Simulation summary

We ran transition-state theory on rev-vdW-DF2//r²SCAN+rVV10 on the reaction O-H* + Mo(MeCp)(CO)2(NO) → O-Mo(CO)2(NO)* + MeCpH (Mo(MeCp)(CO)2(NO) = dicarbonyl(methylcyclopentadienyl)(nitrosyl)molybdenum) on amorphous SiO2 with 4.1×10¹⁴ OH/cm² (lateral cell area 1.45 nm², under 10 Pa of gas) (remark: this method missed its lab check on sticking probabilities; one patch of a glass that a learned potential made; the slab has a lower form) and found that its Arrhenius activation energy of the reaction from the adsorbed state (250 °C) is 1.80 eV, its log10 of the rate constant of the reaction from the adsorbed state in s⁻¹ (250 °C) is -3.1, its log10 of the reverse rate constant in s⁻¹ (250 °C) is 3.7 and its log10 of the reaction probability per collision (250 °C) is -13.4.